Computed values

At the r2SCAN with HSE06 band edges level, the a-ZrO2–TlW interface (remark: a learned potential made the glass; doubtful) shows a hole injection barrier of 3.83 eV. At the r2SCAN with HSE06 band edges level, the a-SiO2–BiMn interface (remark: a learned potential made the glass; doubtful) shows a hole injection barrier of 5.31 eV. According to r2SCAN with HSE06 band edges, the a-ZrO2–Hf3W interface (remark: a learned potential made the glass; doubtful) has a hole injection barrier of 4.17 eV. According to r2SCAN with hybrid band edges, a-Al2Sr2O5/GaN (remark: a learned potential made the glass) has a valence band offset (VBO, barrier for holes) of 0.981 eV. At the r2SCAN with HSE06 band edges level, the a-HfO2–AuRh interface (remark: a learned potential made the glass; doubtful) shows a hole injection barrier of 3.04 eV. At the r2SCAN with HSE06 band edges level, the a-Al2O3–BaZr interface (remark: a learned potential made the glass; doubtful) shows a hole injection barrier of 5.12 eV. At the r2SCAN+rVV10 with HSE06 band edges level, a β′-TaRu(101)/tetragonal Bi2OS2(001) Schottky contact (remark: this method failed a lab check: a barrier's change between two metals on one substrate) shows a hole injection barrier of 1.40 eV. According to r2SCAN with HSE06 band edges, Mn3Pd on amorphous ZrO2 (remark: a learned potential made the glass; doubtful) has a hole injection barrier of 3.56 eV. At the r2SCAN with HSE06 band edges level, the a-ZrO2–CoMg interface (remark: a learned potential made the glass; doubtful) shows a hole injection barrier of 4.33 eV. At the r2SCAN with HSE06 band edges level, the a-HfO2–Ru3W interface (remark: a learned potential made the glass; doubtful) shows a hole injection barrier of 3.54 eV. At the r2SCAN with HSE06 band edges level, Mg3Sr on amorphous SiO2 (remark: a learned potential made the glass; doubtful) shows a hole injection barrier of 6.35 eV. At the r2SCAN with HSE06 band edges level, the a-ZrO2–AgV interface (remark: a learned potential made the glass; doubtful) shows a hole injection barrier of 3.97 eV.